DFT results

[DFT (PBEsol)] Al1 As1 B3 P3 in Pmm2: min. optical phonon freq. at Γ (imag. as negative) = 96.20 cm⁻¹
[rVV10] ZrTi2Se6 in P-3m1, -1.2% uniaxial strain along [1-100]: min. optical phonon freq. at Γ (imag. as negative) = 23.58 cm⁻¹
[DFT (PBEsol)] TiS in P-62m: min. optical phonon freq. at Γ (imag. as negative) = 99.84 cm⁻¹
[r2SCAN meta-GGA] Cd3Mg2S5 in R3m: min. optical phonon freq. at Γ (imag. as negative) = 31.45 cm⁻¹
[PET-OMat-S (machine-learned potential)] Fe2 Mn1 Ni1 in I4/mmm, (001) in-plane biaxial strain of +2%: min. optical phonon freq. at Γ (imag. as negative) = 194.9 cm⁻¹
[PET-MAD-S 1.6 (machine-learned potential)] Pt5 Zn3 in R-3m: min. optical phonon freq. at Γ (imag. as negative) = 26.02 cm⁻¹
[r2SCAN+D3(BJ)] MoSTe in Cm: min. optical phonon freq. at Γ (imag. as negative) = 81.64 cm⁻¹
[r2SCAN meta-GGA] Ba2SrAs2 in P-3m1: min. optical phonon freq. at Γ (imag. as negative) = 70.64 cm⁻¹
[MACE-MPA-0 (machine-learned potential)] B1 C1 Rh6 Sm2 in Fm-3m: min. optical phonon freq. at Γ (imag. as negative) = 78.98 cm⁻¹
[HSE06 hybrid DFT] Ba1 Cu1 In5 in P4/mmm: min. optical phonon freq. at Γ (imag. as negative) = 11.83 cm⁻¹
[DFT (PBEsol)] Na8SF6 in R-3, on the lattice of Ag8SF6: min. optical phonon freq. at Γ (imag. as negative) = 23.91 cm⁻¹
[HSE06 hybrid DFT] Al2 As3 Ga2 Sb1 in C2, (001) in-plane biaxial strain of -3%: min. optical phonon freq. at Γ (imag. as negative) = 75.94 cm⁻¹
[r2SCAN meta-GGA] Ba2 Cd1 H6 in P-3m1, keeping the Ba2MgH6 lattice: min. optical phonon freq. at Γ (imag. as negative) = 84.14 cm⁻¹, average ε∞ = 5.240, zero-frequency electronic refractive index (directional average) = 2.289
[rVV10] Hf3 Se6 Ta1 Te2 in P2/m: min. optical phonon freq. at Γ (imag. as negative) = 20.66 cm⁻¹
[DFT (PBEsol)] Al1 Cd1 Ga1 S2 Se1 Te1 in P1: min. optical phonon freq. at Γ (imag. as negative) = 58.41 cm⁻¹, average ε∞ = 7.050, zero-frequency electronic refractive index (directional average) = 2.655
[DFT (PBEsol)] As2 Fe2 O7 in C2/m: min. optical phonon freq. at Γ (imag. as negative) = -74.54 cm⁻¹
[PET-OMat-S (machine-learned potential)] Ni1 Sb1 Y1 in P63/mmc, keeping the YNiAs lattice: min. optical phonon freq. at Γ (imag. as negative) = -77.24 cm⁻¹
[rVV10] Hf1 Mo1 Se2 Te2 in P3m1: min. optical phonon freq. at Γ (imag. as negative) = 23.46 cm⁻¹
[PET-OMAD-S (machine-learned potential)] Rb2SnCd2Te4 in C2/m, on the lattice of Rb2SnZn2Te4: min. optical phonon freq. at Γ (imag. as negative) = 37.59 cm⁻¹
[N12] Au1 In1 Sn2 in P4/mmm: min. optical phonon freq. at Γ (imag. as negative) = 44.25 cm⁻¹
[r2SCAN meta-GGA] Te1 Zn1 in R3m: min. optical phonon freq. at Γ (imag. as negative) = 35.62 cm⁻¹, average ε∞ = 7.749, zero-frequency electronic refractive index (directional average) = 2.784; vs experimental value: Te1 Zn1 (F-43m): electronic permittivity 7.3 (optical dielectric constant); Te1 Zn1 (zincblende, F-43m): refractive index 2.8 (at 1030 nm)
[HSE06 hybrid DFT] KAu2PSe4 in I222, at 1.5 GPa: min. optical phonon freq. at Γ (imag. as negative) = 20.09 cm⁻¹
[r2SCAN meta-GGA] Ni5 Pt1 in Cmmm: min. optical phonon freq. at Γ (imag. as negative) = 139.4 cm⁻¹
[DFT (PBEsol)] Mg1 S3 Zn2 in P3m1, under an applied pressure of 2 GPa: min. optical phonon freq. at Γ (imag. as negative) = 56.97 cm⁻¹, κl,avg (300 K) = 17.22 W/m·K, lattice thermal conductivity κ⊥ (normal to c) at room temperature = 19.15 W/m·K, lattice contribution to the c-axis thermal conductivity at room temperature = 13.36 W/m·K, directionally averaged lattice thermal conductivity at room temperature without isotope scattering = 18.10 W/m·K